Computed values

Crystal & Space group & System & Functional & Remark & Result \\
\hline
non-crystalline InGaZnO$_{4}$ & - & Se at the In position (Se$_{\mathrm{In}}$), mean over sites & DFT (r2SCAN) & the same calculation in HSE06 failed its lab check; a learned potential made the glass & trap level E$_{t}$ − E$_{v}$ (2+/3+) 0.36 eV; trap level E$_{t}$ − E$_{v}$ (1+/3+) 0.04 eV \\
Ga$_{3}$IrMg$_{2}$ & P6$_{3}$/mmc & - & DFT (r2SCAN) & - & iridium electric field gradient (V$_{zz}$) -11.4 ×10²¹ V/m²; Ir-site field-gradient asymmetry parameter 0.00 \\
Ag$_{2}$BaS$_{3}$SeSn & P1 & H interstitial (H$_{\mathrm{i}}$) & hybrid DFT (HSE06) & - & trap level E$_{t}$ − E$_{v}$ (1-/1+) 0.44 eV; trap depth E$_{c}$ − E$_{t}$ (1-/1+) 0.77 eV \\
FeRh$_{5}$ & C2/m & - & r2SCAN + SOC & - & MAE density 0.99 MJ/m³; MCA energy 0.50 meV per magnetic atom \\
Ag$_{2}$HgSSe$_{3}$Sn & Cm & vacancy on the S sublattice (V$_{\mathrm{S}}$) & DD-RSH-CAM & further charges may be stable & trap level E$_{t}$ − E$_{v}$ (0/2+) 0.31 eV; trap depth E$_{c}$ − E$_{t}$ (0/2+) 0.45 eV \\
CuO$_{4}$Se & P$\bar{1}$ & - & DFT (r2SCAN) & - & rms vibrational amplitude of copper along a single axis at T = 0 K 0.045 angstrom; rms vibrational amplitude of selenium along a single axis at T = 0 K 0.038 angstrom; rms vibrational amplitude of oxygen along a single axis at T = 0 K 0.064 angstrom \\
ErNiGe$_3$ & Cmmm & - & DFT (r2SCAN) & - & universal elastic anisotropy (A$_{U}$) 0.43 \\
AuO$_{8}$RbSe$_{2}$ & C2/m & at 300 K & DFT (r2SCAN) & - & κ$_{L}$ along b 2.9 W/(m·K) \\
Br$_{2}$HgV & P2/c & - & r2SCAN+U+rVV10 & - & mercury electric field gradient (V$_{zz}$) 3.92 ×10²¹ V/m²; Hg-site field-gradient asymmetry parameter 0.09; magnitude of the Hg quadrupole coupling constant 36.7 MHz; highest ν$_{NQR}$(Hg) 18.4 MHz \\
CuLaOTe & P4/nmm & - & HSE06 + SOC & - & intrinsic carrier density at 900 K 2.7e+14 per cm³ \\
Hf$_{3}$N$_{2}$O$_{3}$ & Cmcm & Er at the Hf position (Er$_{\mathrm{Hf}}$), site 4c at 0 0.19 0.25, in the growth that favours it most & r2SCAN with HSE06 band edges & further charges may be stable & midgap formation energy 0.91 eV \\
As$_{2}$Se$_{2}$Te & C2/m & F at the Te position (F$_{\mathrm{Te}}$) & r2SCAN+rVV10 with HSE06 band edges & - & trap level E$_{t}$ − E$_{v}$ (1-/1+) 0.69 eV; trap depth E$_{c}$ − E$_{t}$ (1-/1+) 0.31 eV \\
MoSi$_{2}$ (001) [I4/mmm]/SiO$_{2}$ (01$\bar{1}$1) [P3$_{2}$21] & - & - & r2SCAN+rVV10 & this method failed a lab check: work of separation & work of separation (WoS) 1.31 J/m² \\
Rh4Ir4Pt & I4/mmm & - & DFT (r2SCAN) & - & iridium electric field gradient (V$_{zz}$) -2.33 ×10²¹ V/m²; Ir-site field-gradient asymmetry parameter 0.06; magnitude of the Ir quadrupole coupling constant 46.1 MHz; highest ν$_{NQR}$(Ir) 23.0 MHz \\
ScZr2Fe & Immm & - & DFT (r2SCAN) & - & max. magnon speed 65 km/s; slowest magnon speed 37 km/s \\
P63/mmc MoSe2(0001) on Fm-3m PbSe(111) & - & - & r2SCAN+rVV10 with HSE06 band edges & this method missed its lab check & CBO (MoSe$_{2}$ relative to PbSe) 0.13 eV \\